First-principles data

Calculations on plasma-free ALD of Rh on Rh(111) with (ethylcyclopentadienyl)(1,3-cyclohexadiene)Rh(I) pulsed first, NH3 second and H2 third (doses: 10 Pa for 2 s then 100 Pa for 10 s then 100 Pa for 10 s, with 5 s purges, chd: 1,3-cyclohexadiene) with a mean-field microkinetic model on RPBE//rev-vdW-DF2 (worse than guessing on published processes) (remark: this model missed its lab check; the model has no sink for the precursor's carbon, so any that stays limits growth; no growth of Rh; that may be false, as this functional puts deposition too far uphill) yield a net Rh growth per cycle (100 °C) of 0.00 atoms/nm², a net Rh growth per cycle (200 °C) of 0.00 atoms/nm², a net Rh growth per cycle (300 °C) of 0.00 atoms/nm² and a net Rh growth per cycle (400 °C) of 0.00 atoms/nm².